Tersoff (force field) run on wurtzite ZnO (#186), uniaxial [0001] strain of -2% finished: strain energy = 2.184 meV/atom, axial stress under uniaxial loading (tensile positive) = -2.952 GPa
GFN1-xTB (tight binding) run on zinc-blende AlAs (F-43m), -1% biaxial strain in the (001) plane finished: strain energy = 1.125 meV/atom, average in-plane stress (tensile positive) = -0.837 GPa
PET-MAD-S 1.6+D3(BJ) (machine-learned potential) run on In4N3Cl3 (#8), biaxially strained by -1% in the (001) plane finished: strain energy = 1.230 meV/atom, average in-plane stress (tensile positive) = -0.964 GPa
CHGNet 0.3.0+D3(BJ) (machine-learned potential) run on Bi2Se3 (Pnma), +2% biaxial strain in the (100) plane finished: strain energy = 2.029 meV/atom, average in-plane stress (tensile positive) = 0.611 GPa
PET-OMat-S (machine-learned potential) run on HfTi2 (#12), uniaxial [001] strain of -1.2% finished: strain energy = 1.157 meV/atom, axial stress under uniaxial loading (tensile positive) = -1.476 GPa
PBEsol run on antiperovskite Ca3PbO (Pm-3m), +1% uniaxial strain along [110] finished: strain energy = 0.723 meV/atom, axial stress under uniaxial loading (tensile positive) = 1.099 GPa
PET-OMat-S+D3(BJ) (machine-learned potential) run on AlBNAs (#187), biaxially strained by -0.5% in the (0001) plane finished: strain energy = 1.280 meV/atom, average in-plane stress (tensile positive) = -2.711 GPa
SevenNet-l3i5 (machine-learned potential) run on TiTaCo6 (P4/mmm), +3.6% uniaxial strain along [100] finished: strain energy = 5.403 meV/atom, axial stress under uniaxial loading (tensile positive) = 4.232 GPa
GFN1-xTB (tight binding) run on ordered InP0.75As0.25 (#38), uniaxial [001] strain of +1% finished: strain energy = 0.372 meV/atom, axial stress under uniaxial loading (tensile positive) = 0.422 GPa
PET-OMat-S (machine-learned potential) run on NiAs-type MoN, +2.25% biaxial strain parallel to (0001), zero out-of-plane strain finished: strain energy = 21.48 meV/atom, average in-plane stress (tensile positive) = 14.30 GPa
PBEsol run on rock-salt CsCl, uniaxial [111] strain of +0.5% finished: strain energy = 0.023 meV/atom, axial stress under uniaxial loading (tensile positive) = 0.052 GPa
PET-MAD-S 1.6 (machine-learned potential) run on Al3P2As (#44), biaxially strained by +0.8% in the (001) plane finished: strain energy = 0.976 meV/atom, average in-plane stress (tensile positive) = 0.914 GPa
CHGNet 0.3.0 (machine-learned potential) run on Ta5NbC6 (Pmmm), -1.5% biaxial strain in the (001) plane finished: strain energy = 4.274 meV/atom, average in-plane stress (tensile positive) = -4.066 GPa
PBEsol run on BaPbTi2O6 (#25), biaxially strained by -1.5% in the (001) plane finished: strain energy = 3.912 meV/atom, average in-plane stress (tensile positive) = -3.144 GPa
PBE run on TiV4Si3 (#140), biaxially strained by -1.5% in the (001) plane finished: strain energy = 8.046 meV/atom, average in-plane stress (tensile positive) = -6.248 GPa
PBEsol run on Sc2O3 (#12), uniaxial [001] strain of -3.6% finished: strain energy = 9.820 meV/atom, axial stress under uniaxial loading (tensile positive) = -6.446 GPa